Computed values

a-InGaZnO (In:Ga:Zn = 3:2:1), O atom (bonded to 2 In and 1 Ga; to 3 In and 1 Ga without the defect; 2.58 Å from the defect) at an O vacancy (charge +2; the missing O was bonded to 4 In; nearest metals In at 2.3 Å, In at 2.5 Å, In at 2.6 Å, In at 2.9 Å and In at 3.2 Å); LAK on r²SCAN geometries (remark: such values missed their lab check; a learned potential made the glass); quadrupole coupling C_Q of ¹⁷O: 3.47 MHz
amorphous In-Zn mixed oxide with a molar In-to-Zn ratio of 1:3, O atom (bonded to 3 In and 2 Zn; to 3 In and 1 Zn without the defect; 3.08 Å from the defect) at interstitial H (charge -1; as a hydroxyl; nearest metals In at 2.6 Å, Zn at 2.7 Å, In at 2.7 Å, Zn at 2.9 Å and Zn at 2.9 Å); DFT-r2SCAN (remark: such values missed their lab check; a learned potential made the glass; it may ionize in a larger cell; metals trap two of the electrons, and in HSE06 such forms are almost never as stable as charge +1; includes a lasting rearrangement of the glass; the sign means little, as η is near 1); quadrupole coupling C_Q of ¹⁷O: -1.40 MHz; field-gradient asymmetry η: 0.96
amorphous In-Ga oxide (In:Ga = 3:1), O atom (bonded to 3 In and 1 Ga; 3.97 Å from the defect) at interstitial H (charge +1; as a hydroxyl; nearest metals Ga at 2.5 Å, In at 2.5 Å, In at 2.6 Å, In at 2.6 Å and In at 3.1 Å); LAK on r²SCAN geometries (remark: such values missed their lab check; a learned potential made the glass); quadrupole coupling C_Q of ¹⁷O: 1.85 MHz
amorphous Ga-Zn mixed oxide with a molar Ga-to-Zn ratio of 1:2, O atom (neighbours Ga at 1.83 Å (which has 5 O), Zn at 1.92 Å (4 O), Zn at 1.93 Å (3 O); 2.93 Å from the defect) at an O vacancy (charge 0; the missing O was bonded to 1 Ga and 3 Zn; nearest metals Zn at 1.4 Å, Zn at 1.8 Å, Zn at 1.8 Å, Ga at 3.2 Å and Zn at 3.2 Å); LAK on r²SCAN geometries (remark: such values missed their lab check; a learned potential made the glass; includes a lasting rearrangement of the glass); quadrupole coupling C_Q of ¹⁷O: 3.25 MHz; field-gradient asymmetry η: 0.24